At the DFT-PBEsol level, Gd substituting for Cd in ilmenite CdSnO3 [R-3] (1 in 8) (remark: doubtful) shows a total magnetization of the cell of 6.97 μB and a largest local spin magnetic moment μ_spin of 6.763 μB.

According to SevenNet-0 (machine-learned potential), LaGa₂ [P6/mmm, #191] has a C44 of 18.13 GPa, a Poisson's ratio (Hill) of 0.378, a polycrystalline longitudinal sound velocity of 3.740 km/s, a transverse sound velocity v_t of the polycrystalline aggregate of 1.657 km/s and a Θ_D (elastic) of 192.8 K.